Simulation summary

At the rev-vdW-DF2 level, Ru(EtCp)(dmpd) adsorbed on Ru(0001) precovered with 7.5 O per nm² (1.59 nm² cell, dmpd: 2,4-dimethylpentadienyl) shows a total net Bader charge summed over the adsorbate atoms of 0.47 e, a change in surface work function after adsorption of -1.75 eV and a highest unscaled harmonic adsorbate frequency ω_max of 3148 cm-1.